Simulation summary

crystal  space group  case  functional  remark  result
RbCd3ZnPAs2  Pmm2  -  r²SCAN  -  formation enthalpy -0.3 eV per atom
rock-salt InP  Fm-3m  -0.75% uniaxial strain along [111]  revTPSS  -  density of states within about 0.2 eV of the Fermi energy 0.523 states/eV per atom; average band velocity magnitude at EF 7.164 10⁵ m/s; elastic strain energy 0.384 meV/atom; σ_uniaxial (tensile > 0) -0.610 GPa
MoZr3N4  Pmm2  -  r²SCAN  -  intrinsic resistivity at 300 K 58 micro-ohm cm
TaNb3AsBi3  Pmm2  uniaxial strain ∥ [010]: +1.2%  MACE-MPA-0 (machine-learned potential)  -  elastic strain energy 0.538 meV/atom; σ_uniaxial (tensile > 0) 0.666 GPa
Ta2BaAs2O11  R-3m  (11-20) biaxial strain, ε = +2.4%  CAM-B3LYP  -  computed Eg (direct) 7.496 eV
Cu2Al2S3Te  C2  +1.5% biaxial strain in the (100) plane  DSH  -  computed E_gap 2.9 eV
NaSrSb  F-43m  on the lattice of NaSrAs  WC  -  computed Eg (direct) 1.594 eV
La2Cd  Cmcm  -  optB86b-vdW  doubtful: it includes the strain energy of another functional's geometry  formation enthalpy -0.2 eV per atom
Cd2B  P-3m1  -  PET-OMat-S (machine-learned potential)  -  isotropic shear modulus μ (Hill approximation) 19.20 GPa; aggregate Young's modulus Y (VRH) 52.77 GPa; elastic stiffness constant C11 130.8 GPa; elastic stiffness constant C12 54.37 GPa; elastic stiffness constant C13 55.24 GPa; elastic stiffness constant C33 71.18 GPa
KCuS  P63/mmc  -  MACE-MPA-0 (machine-learned potential)  without LO-TO splitting  highest Γ-point phonon frequency 224 cm-1
Al3In4N6As  R3m  -  PET-OMAD-S (machine-learned potential)  -  atomic volume 15 Å^3/atom
ZnCdMgS3  R3m  uniaxial strain ∥ [11-20]: -2%  PBEsol  -  atomic volume 22 Å^3/atom
SnAu2  I4/mmm  -  PBEsol  -  c-axis resistivity–mean free path product 16.75 10⁻¹⁶ Ω m²
Ir4Ni  R-3m  -1% biaxial strain in the (0001) plane  r²SCAN  -  computed E_gap 0.0 eV
AlGa5P2As4  R3  uniaxial strain ∥ [1-100]: +1.2%  GAM  -  elastic strain energy 1.044 meV/atom; σ_uniaxial (tensile > 0) 1.329 GPa
Ba4AsBr2Cl3  Imm2  -  HSE06  -  formation enthalpy -2.3 eV per atom
Ag2Ta  Cmcm  -  HSE06  -  atomic volume 17 Å^3/atom
Ba2P  I41/amd  -  HSE06  -  compression modulus 19 GPa
Mg2SeTe  P3m1  P = 4.5 GPa  revPBE0  -  atomic volume 28 Å^3/atom
GaAlPBi  Pmm2  -  sX-LDA  doubtful: the gap is so narrow that the bands may be crossed or inverted  computed E_gap 0.0 eV
Ga2Al2PBi3  Amm2  -  r2SCAN+D4  -  atomic volume 29 Å^3/atom
BiInK2I4Br2  P1  -  LDA  -  computed E_gap 0.8 eV
Sn3Pb2HgTe6  C2/m  -  r²SCAN  -  formation enthalpy -0.3 eV per atom
Zn2Ca2SrBaTe6  Amm2  -  HSE06  -  formation enthalpy -1.4 eV per atom